Calculated properties

3C-SiC, Mg atom occupying a Si lattice site, [defect] = 1×10²⁰ cm⁻³, q = -2, ignoring scattering from mobile carriers by r2SCAN + T-matrix and Boltzmann transport (remark: this method missed its lab check on dopants that give free carriers; the defect's scattering is probably a little low; may not be converged in the phonon mesh) => lattice thermal conductivity at 200 K 568 W/(m K), lattice thermal conductivity at 400 K 247 W/(m K), lattice thermal conductivity at 600 K 162 W/(m K)
zinc-blende BP (F-43m), Cr on B's site, charge +1, 2 unpaired electrons, no free-carrier scattering, 1e20 defects/cm³ by HSE06 (partly with r2SCAN force constants) + T-matrix and Boltzmann transport (remark: the same calculation in r2SCAN missed its lab check on dopants that give free carriers; leaves out scattering by the defect's spin or reorientation; from a small supercell, whose images affect the defect strongly) => lattice thermal conductivity at 200 K 241 W/(m K), lattice thermal conductivity at 400 K 122 W/(m K), lattice thermal conductivity at 600 K 89.3 W/(m K)
beta-Si3N4, vanadium atom occupying a Si lattice site, charge state -1, 2 unpaired electrons, free-carrier scattering neglected, defect concentration 1 × 10²⁰ cm⁻³, directionally averaged by r2SCAN + T-matrix and Boltzmann transport (remark: this method missed its lab check on dopants that give free carriers; the defect's scattering is probably a little low; leaves out scattering by the defect's spin or reorientation; this method makes the pure crystal's conductivity far too high) => lattice thermal conductivity at 200 K 121 W/(m K), lattice thermal conductivity at 400 K 66.4 W/(m K), lattice thermal conductivity at 600 K 47.8 W/(m K)
cubic diamond (C), substitutional F atom, [defect] = 1×10²⁰ cm⁻³, q = +1, ignoring scattering from mobile carriers by PBEsol (partly with r2SCAN force constants) + T-matrix and Boltzmann transport (remark: the same calculation in r2SCAN missed its lab check on dopants that give free carriers; from a small supercell, whose images affect the defect strongly) => lattice thermal conductivity at 200 K 1220 W/(m K), lattice thermal conductivity at 400 K 559 W/(m K), lattice thermal conductivity at 600 K 462 W/(m K)
zincblende Ge0.5Si0.5, Fe in an interstitial position, ordered structure, neutral charge state, 2 unpaired electrons, defect concentration 1×10²⁰ cm⁻³ by PBEsol (partly with r2SCAN force constants) + T-matrix and Boltzmann transport (remark: the same calculation in r2SCAN missed its lab check; leaves out scattering by the defect's spin or reorientation; from a small supercell, whose images affect the defect strongly; the real, disordered material conducts heat much less well) => lattice thermal conductivity at 200 K 92.4 W/(m K), lattice thermal conductivity at 400 K 50.4 W/(m K), lattice thermal conductivity at 600 K 35.2 W/(m K)
bixbyite In2O3, B atom occupying an In lattice site, In site with C2 symmetry, neutral charge state, off-site B resembling an interstitial-vacancy pair, defect concentration 1×10²⁰ cm⁻³ by r2SCAN + T-matrix and Boltzmann transport (remark: this method missed its lab check) => lattice thermal conductivity at 200 K 13.2 W/(m K), lattice thermal conductivity at 400 K 7.23 W/(m K), lattice thermal conductivity at 600 K 5.23 W/(m K)
wurtzite AlN (P63mc, #186), Zr atom occupying an Al lattice site, uncharged, 1 unpaired spin per defect, 1×10^20 defects per cm³, mean over directions by r2SCAN + T-matrix and Boltzmann transport (remark: this method missed its lab check; leaves out scattering by the defect's spin or reorientation; the change in the bonds probably reaches beyond the atoms calculated; the force constants are rough) => lattice thermal conductivity at 200 K 106 W/(m K), lattice thermal conductivity at 400 K 77.1 W/(m K), lattice thermal conductivity at 600 K 60.1 W/(m K)
MgO (Fm-3m), Cu on Mg's site, charge -1, no free-carrier scattering, 1e20 defects/cm³ by r2SCAN + T-matrix and Boltzmann transport (remark: this method missed its lab check on dopants that give free carriers; the defect's scattering is probably a little low) => lattice thermal conductivity at 200 K 63.4 W/(m K), lattice thermal conductivity at 400 K 32.8 W/(m K), lattice thermal conductivity at 600 K 21.4 W/(m K)
rhombohedral ZnInGaO4 (R3m, #160), N atom occupying an O lattice site, 1 × 10²⁰ cm⁻³ defects of charge -1 on oxygen sites surrounded by 3 Ga and 1 Zn, ordered structural model, phonon scattering by carriers ignored, mean over crystal directions by r2SCAN + T-matrix and Boltzmann transport (remark: this method missed its lab check on dopants that give free carriers; the defect's scattering is probably a little low; the real, disordered material conducts heat much less well) => lattice thermal conductivity at 200 K 41.1 W/(m K), lattice thermal conductivity at 400 K 16.8 W/(m K), lattice thermal conductivity at 600 K 10.6 W/(m K)
cubic BN, H in an interstitial position, [defect] = 1×10²⁰ cm⁻³, q = +1, ignoring scattering from mobile carriers by HSE06 (partly with r2SCAN force constants) + T-matrix and Boltzmann transport (remark: the same calculation in r2SCAN missed its lab check on dopants that give free carriers; the defect's scattering is probably a little low; from a small supercell, whose images affect the defect strongly; rough, as an atom is too loosely held to be harmonic) => lattice thermal conductivity at 200 K 793 W/(m K), lattice thermal conductivity at 400 K 409 W/(m K), lattice thermal conductivity at 600 K 333 W/(m K)
zincblende AlAs (F-43m, #216), Be atom occupying an Al lattice site, [defect] = 1×10²⁰ cm⁻³, q = -1, ignoring scattering from mobile carriers by PBEsol (partly with r2SCAN force constants) + T-matrix and Boltzmann transport (remark: the same calculation in r2SCAN missed its lab check on dopants that give free carriers; the defect's scattering is probably a little low) => lattice thermal conductivity at 200 K 89.2 W/(m K), lattice thermal conductivity at 400 K 41.3 W/(m K), lattice thermal conductivity at 600 K 25.7 W/(m K)
zincblende GaAs, Ge atom occupying a Ga lattice site, [defect] = 1×10²⁰ cm⁻³, q = +1, ignoring scattering from mobile carriers by HSE06 (partly with r2SCAN force constants) + T-matrix and Boltzmann transport (remark: the same calculation in r2SCAN missed its lab check on dopants that give free carriers; the defect's scattering is probably a little low) => lattice thermal conductivity at 200 K 68.9 W/(m K), lattice thermal conductivity at 400 K 31.5 W/(m K), lattice thermal conductivity at 600 K 19.9 W/(m K)
zinc-blende InP (F-43m), Gd on In's site, neutral, 1e20 defects/cm³ by PBEsol (partly with r2SCAN force constants) + T-matrix and Boltzmann transport (remark: the same calculation in r2SCAN missed its lab check) => lattice thermal conductivity at 200 K 27.0 W/(m K), lattice thermal conductivity at 400 K 15.0 W/(m K), lattice thermal conductivity at 600 K 10.2 W/(m K)
diamond cubic Si (Fd-3m, #227), Li in an interstitial position, [defect] = 1×10²⁰ cm⁻³, q = +1, ignoring scattering from mobile carriers by PBEsol (partly with r2SCAN force constants) + T-matrix and Boltzmann transport (remark: the same calculation in r2SCAN missed its lab check on dopants that give free carriers) => lattice thermal conductivity at 200 K 192 W/(m K), lattice thermal conductivity at 400 K 79.8 W/(m K), lattice thermal conductivity at 600 K 50.2 W/(m K)